First-principles data

Compound	Symmetry	Method	Remark	Enthalpy of mixing ΔH$_{mix}$ from the F$\bar{4}$3m end members InP and AlP [meV atom⁻¹]
aluminum indium phosphide (AlInP$_2$)	P$\bar{4}$m2	PW91	doubtful: it includes the strain energy of another functional's geometry	14.99